iridium diphosphide in P21/c, #14
functional: DFT-PBEsol
formation energy per atom: -0.79 eV per atom

MgCd2ZnS4 in R3m, neutral Zn-on-Mg antisite, 32-atom cell, from the pure elements
functional: PET-OMat-S (machine-learned potential)
energy of formation: 1.29 eV

Ag3RhCa4(10-10) surface in R-3m, #166, t_film = 5.8 Å
functional: DFT-r2SCAN
average DOS within approximately ±0.2 eV of the Fermi level: 0.492 states/eV per atom

Ag3Te in Pm-3m
functional: DFT-PBEsol
average DOS within approximately ±0.2 eV of the Fermi level: 0.230 states/eV per atom
average Fermi velocity: 10.43 10⁵ m/s

ZnHgSSe(110) surface in P2221, #17, t_film = 16.3 Å
functional: AM05
γ_surf: 0.27 J m-2

AlIrMo4Nb2 in Pm, #6, neutral antisite Ir on the Nb sublattice (site 1 of 2), 32-atom supercell
functional: DFT-r2SCAN
average DOS within approximately ±0.4 eV of the Fermi level: 0.861 states/eV per atom

IrZrAs(11-20) surface in P-6m2, #187, t_film = 8.7 Å
functional: DFT-r2SCAN
γ_surf: 1.76 J m-2

Ga2Pd3Mg3 in Cmcm, #63
functional: DFT-PBEsol
bulk modulus K: 89 GPa

B5SbAs4(11-20) surface in R3m, #160, t_film = 6.9 Å
functional: PET-OMat-S (machine-learned potential)
γ_surf: 1.28 J m-2

MgIn2HfO6 in R3, neutral H interstitial, 40-atom cell, from the pure elements
functional: DFT-PBEsol
energy of formation: 1.23 eV

SnCuZr(11-20) surface in P63mc, #186, t_film = 6.6 Å
functional: r2SCAN+D3(BJ)-ATM
work function Φ: 4.25 eV

CuNi3(11-20) surface in R-3m, #166, t_film = 4.9 Å
functional: BEEF-vdW
work function Φ: 4.63 eV

Sr3AsSb in Pmmn
functional: PET-MAD-S 1.6+D3(BJ) (machine-learned potential)
Hill shear modulus: 22.87 GPa
Young's modulus E in the Hill approximation: 56.63 GPa
polycrystalline Poisson's ratio ν (Hill average): 0.238
polycrystalline P-wave velocity: 3.904 km/s
isotropic aggregate VS: 2.289 km/s
θD from elastic constants: 231.0 K

Ga7Hf in Fm-3m, #225, Pb substituting for Ga (next to 12 Ga), substituted fraction x = 1/28
functional: DFT (LDA)
remark: doubtful: it includes the strain energy of another functional's geometry
substitution energy: 0.76 eV

AlIn7P4As4 in Cm, #8, Sb substituting for P (site 2 of 4), substituted fraction x = 1/12
functional: DFT-PBEsol
substitution energy: 0.51 eV

GaAgSeS in Pc, #7
functional: AK13
reciprocal of the direction-averaged inverse hole effective mass: 0.703 m₀

epsilon-tantalum nitride in P-62m, #189, Cr substituting for Ta (6-fold site), 11.1% Cr doping
functional: PBEsol+DMFT
remark: doubtful: the cells may differ in a second way, such as a distortion that only some of them made, so their differences needn't come from the stated change
maximum long-time d-shell magnetic moment in the paramagnetic phase: 1.940 μ_B
largest instantaneous d-shell moment m_inst: 2.618 μ_B

HfMnF6 in Fm-3m, #225, neutral vacancy on the F sublattice, 32-atom supercell
functional: PBEsol+DMFT
maximum long-time d-shell magnetic moment in the paramagnetic phase: 4.916 μ_B
largest instantaneous d-shell moment m_inst: 4.925 μ_B

MgCdHg2Se4 in P3m1, neutral O interstitial, 32-atom cell, from the pure elements
functional: DFT-r2SCAN
energy of formation: -0.83 eV

InTl4Br5(110) surface in I4/m, #87, t_film = 22.0 Å
functional: r2SCAN+SOC
IP: 5.21 eV

NiHf2Si2 in C2/m, #12
functional: DFT-PBEsol
average DOS within approximately ±0.2 eV of the Fermi level: 0.543 states/eV per atom
Hill shear modulus: 90.92 GPa
Young's modulus E in the Hill approximation: 232.7 GPa
polycrystalline Poisson's ratio ν (Hill average): 0.280
polycrystalline P-wave velocity: 5.382 km/s
isotropic aggregate VS: 2.975 km/s

Hg5CdTe6 in P3m1, #156, neutral vacancy on the Hg sublattice (site 1 of 5), 36-atom supercell
functional: DFT-HSE06
theoretical widest DOS gap near the Fermi level EF: 0.238 eV
theoretical E_gap (HOMO-LUMO): 0.000 eV

MnCuCs2Cl6 in I4/mmm, #139
functional: SevenNet-0 (machine-learned potential)
atomic volume: 28.6 A^3/atom

GaZn2Sc3(110) surface in P4/mmm, #123, t_film = 9.3 Å
functional: HSEsol
remark: doubtful: it includes the strain energy of another functional's geometry
γ_surf: 1.55 J m-2